Computed values

- Cd₂MgSe₃ (space group P3m1), +4.5% uniaxial strain along [1-100]: DFT (PBEsol) mean transverse strain -1.592 %
- Ba3N (space group P63/mcm), +0.5% uniaxial strain along [0001]: DFT (PBE) mean transverse strain -0.049 %
- Sn2SSe3 (space group P-3m1), +1% uniaxial strain along [1-100]: PBE+D3(BJ) mean transverse strain -0.319 %
- Tl2TaNbO6 (space group P4/mmm), +2% uniaxial strain along [110]: DFT (PBEsol) mean transverse strain -0.573 %
- rhombohedral AgBiSe₂ (space group R3̄m), +1.2% uniaxial strain along [11-20]: DFT (PBEsol) mean transverse strain -0.459 %
- delafossite CuInO₂, -3% uniaxial strain along [0001]: DFT (PBE) mean transverse strain 1.290 %
- Hf2N (space group P42/mnm), +3% uniaxial strain along [001]: DFT (PBE) mean transverse strain -0.649 %
- gamma-InSe (space group R3m), +3% uniaxial strain along [0001]: PBE+D3(BJ) mean transverse strain -0.376 %